ordered Na0.5Li0.5C (No. 15) was studied in PET-OMat-S (machine-learned potential), where its volume equals 15 Å³ per atom.

Within r²SCAN, TiWCSi (No. 160) is found to have an energy of formation of -0.4 eV per atom.

Within MACE-MPA-0 (machine-learned potential), Mg3Ni3As4 (No. 215) is found to have an energy of formation of -0.3 eV per atom.

Within WC, MgMn4S6 (R-3) (-1.2% biaxial strain in the (0001) plane) is found to have a density of states within about 0.4 eV of the Fermi level of 0.583 states/eV per atom, a spin polarisation near the Fermi level of -0.85 % and a largest spin moment on one atom of 3.015 μB.

Within HSE06@PBE, a 2D slab of InBiSb4Se6Te3 is found to have a computed smallest direct gap of 1.295 eV.

Within rev-vdW-DF2, HfMoSe3Te (No. 156) is found to have a volume of 23 Å³ per atom.

Hf3ZrO8 (C2/c) was studied in B3LYP, where its computed band gap equals 6.4 eV.

Within PET-MAD-S 1.6 (machine-learned potential), MgPbSSe (No. 160) is found to have a volume of 23 Å³ per atom.

Sn2SiC (No. 160) (under 2 GPa) was studied in rev-vdW-DF2, where its volume equals 20 Å³ per atom.

Within PET-OMAD-S (machine-learned potential), Pt6GaSb (No. 123) is found to have an energy of formation of -0.3 eV per atom.

PbSi4C5 (No. 82) was studied in PET-MAD-S 1.6 (machine-learned potential), where its bulk modulus equals 197 GPa.

KLaTi2O6 (No. 123) was studied in MACE-MPA-0 (machine-learned potential), where its volume equals 12 Å³ per atom.

Within SevenNet-0 (machine-learned potential), ordered AlIn0.5Ga0.5O3 (No. 187) is found to have a volume of 11 Å³ per atom.

Within GGA-PBE, ordered K0.5Li0.5NbO3 (No. 146) (remark: doubtful) is found to have a hole mass (harmonic mean over directions) of 2.005 m_e.

Ni2PBr (No. 115) was studied in GGA-PBEsol, where its volume equals 17 Å³ per atom.

Within PET-OMAD-S (machine-learned potential), ordered Ta0.25Nb0.75 (No. 225) (-1% (001) biaxial strain) is found to have a volume of 17 Å³ per atom.